DFT results

When MnGeO2 (space group Cmc21, orthorhombic) (-1% isotropic strain within the (010) plane) is calculated with r²SCAN+rVV10, the maximum atom-resolved spin moment is 4.367 μ_B, the E(ε) − E(0) is 1.700 meV per atom and the average in-plane stress (tensile positive) is -1.676 GPa.